DFT results

formula  space group  case  method  remark  mean outward shift of the defect site's first shell of neighbours [Å]  largest shift of a host atom [Å]
trigonal AgIn3IrPtY3  P3  Ag_{In}⁰, 27-site supercell  r2SCAN  -  0.027  0.097
Ga6P3As2Sb  Cm  neutral Ga vacancy (site 5 of 6), 36-atom cell  r2SCAN  -  -0.239  0.735
rhombohedral Al3Ga2In2N7  R3m  Va_{Al}⁰ (site 1 of 3), 42-site supercell  r2SCAN  -  0.323  0.350
tetragonal AgZn2Zr3  P4/mmm  Ag_{Zr}⁰ (13-fold site), 24-site supercell  r2SCAN  -  -0.044  0.192
MoIrCo2  P4/mmm  neutral Co-on-Mo antisite, 32-atom cell  r2SCAN  -  -0.014  0.018
AuSbS2  P-1  neutral S vacancy (site 1 of 2), 32-atom cell  r2SCAN+D3(BJ)  -  -0.284  0.940
trigonal Mo3S6Te2Zr  P3m1  Mo_{Te}⁰ (site 1 of 2), 36-site supercell  r2SCAN+rVV10  -  -0.177  0.182
tetragonal CCoMgNi2  P4/mmm  Co_{Mg}⁰, 30-site supercell  PBEsol  -  -0.107  0.182
WCrB  Immm  neutral W-on-Cr antisite, 30-atom cell  r2SCAN  -  0.068  0.114
Ge7Si2C3  Cm  neutral Si-on-Ge antisite (site 4 of 7), 36-atom cell  r2SCAN  -  -0.077  0.087
tetragonal CrFe2Ni5  I4/mmm  Fe_{Cr}⁰, 32-site supercell  PBEsol  doubtful  0.003  0.008
tetragonal Al3Ni2V  P4/mmm  Va_{Al}⁰ (14-fold site), 24-site supercell  r2SCAN  -  -0.019  0.042
tetragonal InPt6W  P4/mmm  Va_{Pt}⁰ (next to 4 In and 8 Pt), 32-site supercell  r2SCAN  -  -0.042  0.134
monoclinic As6La5Y  C2/m  Va_{As}⁰ (site 2 of 2), 36-site supercell  r2SCAN  -  0.082  0.154
tetragonal La2Nb2O5S2  I4/mmm  Va_{S}⁰, 33-site supercell  r2SCAN  -  -0.012  0.214
Ba2SrAg6  P-31m  neutral Ag vacancy, 27-atom cell  r2SCAN  -  0.007  0.086